{"formula": "polar Pca2₁ Hf₀.₅Zr₀.₅O₂ with anion-site C at 3.12% and charge-compensating O vacancies at 3.12% of the O sites", "case": "zero stress, one Hf₁₆Zr₁₆C₂O₆₀ special quasirandom structure (SQS)", "xc": "HSE06", "remark": "not checked against measurements", "Hill-averaged bulk modulus [GPa]": 215, "G_VRH [GPa]": 102}
{"formula": "monoclinic ZrO₂", "sg": "P2₁/c, No. 14", "case": "nearest-neighbor Cl_{O}–Ca_{Zr} pair, charge 0, spin 1/2, on the O site with 3 Zr at a mean 2.09 Å, about C1 symmetry, nucleus: Zr with 6 O at 2.06 to 2.19 Å and 1 Cl at 2.48 Å, 4.42 Å from the atom with the most spin", "xc": "PBEsol on HSE06 geometries", "remark": "this charge is never the stable one", "CQ(⁹¹Zr) [MHz]": -32.3, "integrated spin magnetization in the atom's Voronoi volume [electrons]": 0.003}